Simulation summary

formula & space group & system & functional & result \\
\hline
ClF & P2_1/c & at 6 GPa & r2SCAN+D4 & calculated band gap 2.36 eV \\
CaK2Cl4 & C2/m & - & vdW-DF3-opt2 & volume 27.5 Å³/atom \\